DFT results

When an As atom (bonded to 3 Pt of the surface) of reacted AsH3 (split into As (on Pt) and 3 × H (on Pt)) on bare Pt(111) (coverage 0.94 per nm²) is calculated with r2SCAN+rVV10 (remark: other products may be lower), the min. As-Pt bond length (to surface) is 2.37 Å, the d_max(As–Pt) to the surface is 2.40 Å and the height relative to the topmost heavy atom of the surface before adsorption is 1.8 Å.